Computed values

HSE run on bixbyite indium(III) oxide, O vacancy, charge +1, spin 1/2, about C1 symmetry, nucleus: In with 6 O at 2.12 to 2.23 Å, 6.75 Å from the atom with the most spin (remark: probably depends on the cell's size; the isotropic part lacks core polarization) finished: smallest-magnitude principal value of the ¹¹⁵In hyperfine tensor = 153 MHz, principal ¹¹⁵In hyperfine coupling constant of intermediate magnitude = 154 MHz, ¹¹⁵In HFC tensor principal value of greatest magnitude = 157 MHz
HSE run on monoclinic IGZO (#10), N on the O site, Ga and Zn ordered in rows, charge 0, spin 1/2, on the O site with 2 Ga and 2 Zn at a mean 2.03 Å, about Cs symmetry, nucleus: In with 6 O at 2.14 to 2.22 Å, 3.22 Å from the atom with the most spin (remark: the isotropic part lacks core polarization) finished: smallest-magnitude principal value of the ¹¹⁵In hyperfine tensor = -25.2 MHz, principal ¹¹⁵In hyperfine coupling constant of intermediate magnitude = -25.4 MHz, ¹¹⁵In HFC tensor principal value of greatest magnitude = -26.1 MHz